Computed values

monoclinic In3AsTe3 (space group Cm, No. 8), conduction electrons / HSE06 + SOC / S (300 K, doping 1e+18 cm⁻³): -188 μV K⁻¹ / S (300 K, doping 1e+19 cm⁻³): -64 μV K⁻¹